Computed values

Task: estimate the r2SCAN+rVV10 result for Na₆Ba₂CdO₆ in P-31m.
Answer: D_calc 4.45 g cm⁻³, energy relative to the most stable decomposition products 68 meV/atom and atomization energy per atom 3.69 eV atom⁻¹

Q: What does G0W0 with spin-orbit coupling give for HgAsO₃ in P-31m?
A: The computed VBM–CBM gap is 3.37 eV.

Task: estimate the DFT (r2SCAN) result for Be(OH)F in Pmn2₁.
Answer: D_calc 2.28 g cm⁻³, energy relative to the most stable decomposition products 47 meV/atom and atomization energy per atom 4.87 eV atom⁻¹

Task: estimate the DFT (r2SCAN) result for GaSnO(BO₃) in Pnma.
Answer: average volume per atom 12.1 A^3/atom

Q: What does DFT (r2SCAN) give for Hg₂Mo₂O₇ in P-1?
A: The average volume per atom is 16.8 A^3/atom.

Q: What does r2SCAN+rVV10 give for α-cesium antimony chloride in P-3m1?
A: The orientation-averaged dn/dp is 60.73 10⁻³ per GPa, the maximum stress-optic coefficient is 8.32 per TPa, the maximum M2 (longitudinal acoustic mode) is 59 10⁻¹⁵ s³/kg and the maximum Brillouin figure of merit n⁷p²/(ρv) is 750.5 10⁻⁹ m² s/kg.

Task: estimate the r2SCAN+rVV10 result for potassium bismuth sulfide in P6₃/mmc.
Answer: D_calc 4.82 g cm⁻³ and atomization energy per atom 3.35 eV atom⁻¹

Q: What does r2SCAN+rVV10 give for sulfuryl chloride in Fdd2?
A: The average volume per atom is 20.7 A^3/atom.

Q: What does HSE06+D3 give for Cd₃IBr₅ in P31m?
A: The computed VBM–CBM gap is 3.81 eV.

Task: estimate the DFT (r2SCAN) result for Hf₄CuGe in I422.
Answer: D_calc 12.45 g cm⁻³, energy relative to the most stable decomposition products 46 meV/atom, atomization energy per atom 5.93 eV atom⁻¹ and electronic density of states at the Fermi level N(EF) 1.07 per eV per atom

Task: estimate the r2SCAN with independent particles and r2SCAN's gap, at long wavelengths result for Ca₃Zn₂As₂H₄ in I4/mmm.
Answer: long-wavelength birefringence in the independent-particle approximation 0.016 and index of refraction n(λ → ∞) at the independent-particle level 2.83

Q: What does r2SCAN+rVV10 give for SrCoB in P4/nmm?
A: The computed VBM–CBM gap is 0.00 eV.

Q: What does DFT (r2SCAN) give for Li₇MgB₇ in P-6m2?
A: The formation energy per atom is -0.18 eV atom⁻¹.

Task: estimate the HSE06 with spin-orbit coupling result for TlPt₂S₃ in P-3m1.
Answer: difference between the direct and fundamental band gaps (HSE06+SOC) 0.16 eV and Eg(HSE06) − Eg(HSE06+SOC) 0.08 eV

Q: What does r2SCAN+rVV10 give for Rb₂(N₃)Cl in C2/m?
A: The D_calc is 2.66 g cm⁻³ and the atomization energy per atom is 3.78 eV atom⁻¹.

Task: estimate the DFT (r2SCAN) result for RbK₂Ag₃Bi₂ in R-3m.
Answer: formation energy per atom -0.35 eV atom⁻¹

Task: estimate the DFT (r2SCAN) result for BaZn₂(PO₄)₂ in P2₁/c.
Answer: computed VBM–CBM gap 4.81 eV

Task: estimate the hybrid DFT (HSE06) result for O3-type NaCrS2 in R-3m.
Answer: computed minimum direct energy gap 2.83 eV

Q: What does DFT (r2SCAN) give for perovskite barium hafnium sulfide?
A: The formation energy per atom is -2.14 eV atom⁻¹.

Q: What does r2SCAN+rVV10 give for HfGe₂O₆ in P-31m?
A: The total magnetic moment per atom is 0.00 μ_B/atom.

Q: What does r2SCAN+U give for CuNiV₂O₆ in P1?
A: The computed minimum direct energy gap is 0.42 eV.

Task: estimate the Slack's formula on r2SCAN+rVV10's elastic constants result for BaGa₂Te₄ in I422.
Answer: phonon thermal conductivity at room temperature (Slack model) 2.7 W/m-K

Q: What does DFT (r2SCAN) give for GeAs₂Te₄ in I4/mmm?
A: The formation energy per atom is 0.13 eV atom⁻¹.

Q: What does hybrid DFT (HSE06) give for ZnGa4P4S in Imm2?
A: The computed VBM–CBM gap is 2.50 eV.